First-principles data

| compound | symmetry | functional | enthalpy of formation [eV/atom] |
|---|---|---|---|
| rhombohedral Pt6SnTi | R-3m | r²SCAN | -0.63 |
| 1T-SiTe2 | P-3m1 | r2SCAN+D4 | 0.04 |